Calculated properties

| Formula | Space group | Functional | Average distance between Ru and its 8 nearest neighbours [Å] | Average distance between Pd and its 8 nearest neighbours [Å] |
|---|---|---|---|---|
| PdRuIrNiSi8 | P2/m | r2SCAN meta-GGA | 2.415 | 2.494 |